Calculations on Pt2Cu4Al9 (R3) with WC yield a near-Fermi-level density of states (DOS, window half-width ≈ 0.4 eV) of 0.233 states/eV per atom.
With WC, we obtain for neutral interstitial oxygen (Oᵢ) in TaMoCN (P3̄m1) (32-atom cell, chemical potentials of the pure elements) (remark: doubtful: it includes the strain energy of another functional's geometry) a defect formation enthalpy ΔH_f of 0.8 eV.
Calculations on a (100)-cut slab of ordered Cd₀.₅Hg₀.₅S (roughly 10 Å in thickness, a {110} face of the cubic parent, outermost sulfur substituted with selenium) with HSE06 hybrid DFT yield an E_vac − E_CBM of 4.3 eV.
With DFT (PBEsol), we obtain for Sb substituting for Si in SiGeO4 (Cmmm) (1 in 4) a computed max. energy gap near E_F of 1.546 eV and a computed energy separation between the highest filled and lowest empty states of 0.000 eV.
With r2SCAN meta-GGA, we obtain for HfTi₃N (Amm2) a ΔH_f of -0.8 eV per atom.
With DFT (PBEsol), we obtain for CaVGe₃ (P6₃/mmc) a ΔH_f of -0.4 eV per atom.
With DFT (PBEsol), we obtain for Ta₂V₃Rh (P6₃/mmc) a near-Fermi-level density of states (DOS, window half-width ≈ 0.4 eV) of 0.948 states/eV per atom.
Calculations on a neutral vacant barium site (Va_Ba) (site 1 of 2) in Ba₃InSb₂O₉ (P3̄m1) (calculated in a cell of 45 atoms) with DFT-LDA yield a near-Fermi-level density of states (DOS, window half-width ≈ 0.4 eV) of 0.034 states/eV per atom.
Calculations on substitutional copper on the nickel site (Cu_Ni) in MnPd₆Ni (P4/mmm) (site fraction 1/4) with DFT (PBEsol) yield a near-Fermi-level density of states (DOS, window half-width ≈ 0.4 eV) of 1.238 states/eV per atom, a spin polarization around the Fermi energy of -13.74 % and a highest spin moment of any atom of 3.896 μB.
Calculations on PbSn₄SeTe₄(100) (I4/mmm) (8.8-Å-thick slab) with HSE06 hybrid DFT yield a computed E_g of 0.9 eV.
With DFT (PBEsol), we obtain for Mg₃Sc₄Ru (P4/mmm) an elastic stiffness constant C33 of 63.72 GPa, an elastic stiffness constant C44 of 52.29 GPa, a ν_H of 0.263, a polycrystalline longitudinal sound velocity of 5.562 km s⁻¹, a shear sound speed (polycrystalline) of 3.154 km s⁻¹ and a Debye characteristic temperature from elastic data of 377.1 K.
Calculations on Li₆Sn₂SiF₁₈ (P3) with r2SCAN+D3(BJ) yield an electron band mass of 0.97 m0.
With r2SCAN+rVV10, we obtain for neutral antisite copper on the silicon sublattice (Cu_Si) (site 1 of 4) in La₂NiCuSi₄ (Amm2) (calculated in a cell of 32 atoms) a near-Fermi-level density of states (DOS, window half-width ≈ 0.4 eV) of 0.357 states/eV per atom.
Calculations on strontium magnesium pyrophosphate (C2) with DFT (PBEsol) yield a volumetric mass density of 3.536 g/cm^3, an average nearest-neighbor distance of 1.658 angstrom, a cell parameter a of 6.791 angstrom, a unit-cell parameter b of 8.678 angstrom, a c-axis lattice parameter of 4.602 angstrom and a β (conventional cell) of 98.10 °.
With HSE06 hybrid DFT, we obtain for a neutral Cs-on-K antisite (next to 3 Bi, 3 Cs and 3 Rb) in CsRb3K2Bi2 (P3m1) (32-atom cell, from the pure elements) a defect formation enthalpy ΔH_f of 0.2 eV.
With r2SCAN meta-GGA, we obtain for cesium bromodiiodide (Pnma) a ΔH_f of -1.2 eV per atom.